In the lab, unstrained SrRuO3 (perovskite) shows a saturation moment per atom of 0.32 μB (approximate, ground state). According to DFT (LDA), tetragonal SRO [I4/mcm, no. 140] ([110] axis strained uniaxially by +1.2%) has a net magnetic moment of 0.1 μB/atom.
At the TPSS level, Zr2Al [I4/mcm, no. 140] shows a density of states within about 0.2 eV of the Fermi level of 1.078 states/eV per atom.
At the DFT-r2SCAN level, LaRh3Si2 [P6/mmm, no. 191] (remark: without LO-TO splitting) shows a highest zone-center phonon frequency of 394 cm-1.
According to DFT-HSE06, SnSi2O6 [C222] has a calculated smallest direct gap of 4.943 eV.
At the DFT-PBEsol level, CuInSSe [Cc, no. 9] shows a formation energy of -0.5 eV/atom.
According to DFT-PBE, Li2TaTe2 [P-4m2] has a volume of 25 Å³/atom.
According to AM05, Al6P5As [P3m1, no. 156] (-1% isotropic strain within the (0001) plane) has a calculated smallest direct gap of 2.133 eV.
At the DFT-PBEsol level, MoFeB2 [Pmc21, no. 26] shows a volume of 9 Å³/atom.
At the PET-OMat-S (machine-learned potential) level, AgFeGa4Se8 [C2, no. 5] shows a formation energy of -0.4 eV/atom.
According to rVV10, molybdomenite (lead selenite) (+1.6% isotropic strain within the (001) plane) has a longest distance from Se to its first shell of neighbours of 1.755 Å and a strain normal to the (001) plane of -1.054 %.
According to DFT-r2SCAN, AuTlTe2 [I-4m2, no. 119] (constrained to the AgTlTe2 lattice) has a mean distance to the nearest neighbour of 2.952 Å and a mean distance from the Au site to its 4 nearest neighbours of 2.744 Å.
At the rev-vdW-DF2 level, NbMo3Se8 [P-6m2, no. 187] (constrained to the NbMo3S8 lattice) (remark: doubtful) shows a density of states within about 0.4 eV of the Fermi level of 0.237 states/eV per atom.
At the DFT-r2SCAN level, WTi2VSi4 [Pmm2, no. 25] shows a density of states within about 0.2 eV of the Fermi level of 0.439 states/eV per atom.
At the MACE-MPA-0 (machine-learned potential) level, Mg2SnTiO6 [P4/mmm] shows a volume of 12 Å³/atom.
According to PET-OMat-S (machine-learned potential), RbBa2PCl2 [P-6m2, no. 187] has an elastic constant C44 of 7.96 GPa.
At the DFT-PBEsol level, Y4Ti3SnO14 [R-3m, no. 166] ([1-100]–[11-20] shear strain: +1.5%) shows a calculated smallest direct gap of 2.990 eV.